| compound | symmetry | case | theory | result | measured |
|---|---|---|---|---|---|
| GaP | I-4m2 | Sn substituting for Ga, under +2.4% of biaxial strain in the (001) plane, 6.25% Sn | GGA-PBEsol | a-axis length 3.936 Å; c 5.344 Å; average distance from the dopant site to its 4 nearest neighbors 2.528 Å; change in average atomic volume 0.510 % | - |
| Ti3CrCN3 | Cm | - | GGA-PBEsol | calculated VBM–CBM gap 0.0 eV | - |
| CoNiAl2 | P4/mmm | (110)-oriented surface, 4.0 Å film | RPBE | D(E) averaged from about 0.2 eV below to about 0.2 eV above E_F 0.816 states/eV per atom | - |
| CuO (copper monoxide) | P42/mmc | (101)-oriented surface, 10.3 Å film | RPBE | D(E) averaged from about 0.2 eV below to about 0.2 eV above E_F 0.634 states/eV per atom | - |
| WC-type niobium(III) nitride | - | (11-20)-oriented surface, 8.9 Å film | GGA-PBEsol | work function φ 4.1 eV | NbN (phase not stated): work function = 3.92 eV |
| BiSb3SeTe5 | Cm | neutral Sb vacancy (site 3 of 3), 30-atom cell, from the pure elements | r²SCAN+rVV10 | energy of formation 2.0 eV | - |
| CoNiCu | I4mm | (100)-oriented surface, 6.2 Å film | GGA-PBEsol | work function φ 4.6 eV | - |
| Ga2AlAs2Sb | P3m1 | (11-20)-oriented surface, 4.2 Å film | GGA-PBE | electron affinity χ 3.7 eV | - |
| Bi3Te2S | P-3m1 | sulfur-site boron, 16.7% B | PBE+D3(BJ) | calculated occupied-unoccupied gap 0.000 eV | - |
| SnSi7 | P-43m | - | PET-OMat-S (machine-learned potential) | atomic volume 22 Å³ per atom | - |
| YAlSi | Cmcm | neutral silicon monovacancy, 36-atom cell | r²SCAN | mean radial displacement of the defect's first coordination shell (positive outward) -0.010 Å; largest host-atom relaxation distance 0.067 Å | - |
| AlGa5As2Sb4 | C222 | - | LDA | conduction-band effective mass 0.02 m_0 | - |
| R-phase bismuth iron oxide | - | iron-site manganese, 1 in 6 | GGA-PBEsol | net spin magnetization integrated over the cell 1 μ_B; largest single-site spin moment (m_max) 3.389 μ_B | - |
| GeSi2N4 | P21/m | - | HSE06@PBE | calculated lowest direct bandgap 5.133 eV | - |
| InGaAsSb | P3m1 | (11-20) surface, 4.4 Å film | PBE+D3 | electron affinity χ 3.7 eV | - |
| Mg4AsBr3Cl2 | P-62m | - | GGA-PBEsol | atomic volume 26 Å³ per atom | - |